Computed values

When KYS2 (R-3m, #166) (-3% biaxial strain in the (0001) plane) is calculated with WC, the computed smallest direct gap is 2.851 eV.

When ordered In0.4Ga0.4Al0.2P (R3m, #160) (at 1.5 GPa) is calculated with SCAN, the computed band gap is 1.3 eV.

When TaNbN2 (Ama2) (+0.8% biaxial strain in the (100) plane) is calculated with DFT-PBE, the longest distance from Ta to its first shell of neighbours is 2.251 Å and the strain normal to the (100) plane is -0.274 %.

When ordered In0.75Ga0.25N (P3m1, #156) is calculated with GFN1-xTB (tight binding), the volume is 16 Å³ per atom.

We ran PW91 on Cd3In (Immm, #71) (-0.8% uniaxial strain along [100]) and found that its computed band gap is 0.0 eV.

When Sc2InN3 (Immm, #71) (-1.2% biaxial strain in the (001) plane) is calculated with DFT-PBEsol (remark: without LO-TO splitting), the highest zone-center phonon frequency is 552 cm⁻¹.

When ZrNiSi2 (Pmn21, #31) (-0.75% biaxial strain in the (100) plane) is calculated with SevenNet-0 (machine-learned potential), the volume is 14 Å³ per atom.

We ran DFT (r2SCAN) on CrPtTe4 (P2/m, #10) (at 2 GPa) and found that its net magnetic moment is 0.5 μB per atom.

We ran r2SCAN+rVV10 on Sn2AsBr (Amm2, #38) (at 2 GPa) and found that its volume is 26 Å³ per atom.

When CsSbP2O8 (P-3, #147) (+0.8% uniaxial strain along [0001]) is calculated with DFT-PBEsol, the static dielectric constant is 7.

When CuP2BiSe6 (P-31c, #163) (+1.5% uniaxial strain along [11-20]) is calculated with PBE+D3(BJ), the energy relative to the unstrained cell is 0.797 meV/atom and the uniaxial stress, positive in tension is 0.760 GPa.

We ran PBE+D3 on Ga5AlN6 (Cm) and found that its computed smallest direct gap is 2.030 eV.